Simulation summary

Crystal & Space group & Theory & Remark & Result \\
\hline
monoclinic Hf1 Mg1 O5 Si1 & C2/c, no. 15 & r2SCAN+D3(BJ)-ATM & - & hole mass (harmonic mean over directions) 3.078 m_e \\
La2GaFeO6 & R-3 & r2SCAN & not the ground state; doubtful & hole mass (harmonic mean over directions) 1.026 m_e \\
cubic K1 Rb1 Te1 & F-43m, no. 216 & WC & doubtful & hole mass (harmonic mean over directions) 2.432 m_e \\
rhombohedral Cs1 Lu1 O2 & R-3m, no. 166 & r2SCAN & - & hole mass (harmonic mean over directions) 1.218 m_e \\
trigonal Ge1 In1 O3 & P-31m, no. 162 & WC & - & hole mass (harmonic mean over directions) 0.771 m_e \\
Al2PBi & I-42d & PBEsol & - & hole mass (harmonic mean over directions) 0.200 m_e \\
Pb4Cd2S3Se3 & C2/m & PBEsol & doubtful: the gap is so narrow that the bands may be inverted & hole mass (harmonic mean over directions) 0.214 m_e \\
Cd2Hg2SeTe3 & Pmm2 & TASK & - & hole mass (harmonic mean over directions) 0.155 m_e \\
orthorhombic Cd1 O2 Rb2 & Ibam, no. 72 & r2SCAN+D3(BJ) & doubtful & hole mass (harmonic mean over directions) 3.046 m_e \\
orthorhombic Ge1 Hf1 O8 Sn2 & Cmm2, no. 35 & PBEsol & - & hole mass (harmonic mean over directions) 1.603 m_e; shear modulus (Hill average) 100.3 GPa; Young's modulus (Hill average) 259.2 GPa; Poisson's ratio (Hill average) 0.291; longitudinal speed of sound in a polycrystal 6.795 km/s \\
rhombohedral Hg2 Mg2 Te7 Zn3 & R3m, no. 160 & PBEsol & - & hole mass (harmonic mean over directions) 0.194 m_e; shear modulus (Hill average) 15.81 GPa; Young's modulus (Hill average) 42.22 GPa; elastic constant C11 67.57 GPa; elastic constant C12 31.60 GPa \\
monoclinic Ge2 P6 Si1 Zn3 & C2, no. 5 & vdW-DF-cx & - & hole mass (harmonic mean over directions) 0.198 m_e \\
trigonal Ba1 F6 Ta2 & P-31m, no. 162 & r2SCAN & doubtful & hole mass (harmonic mean over directions) 0.227 m_e \\
monoclinic Lu1 O4 Sc1 & Cm, no. 8 & r2SCAN & doubtful & hole mass (harmonic mean over directions) 2.075 m_e \\
monoclinic In2 S3 Se1 Zn1 & Cm, no. 8 & LDA & - & hole mass (harmonic mean over directions) 0.308 m_e \\
orthorhombic Ga1 In1 N3 Sc1 & Imm2, no. 44 & PBEsol & - & hole mass (harmonic mean over directions) 0.461 m_e \\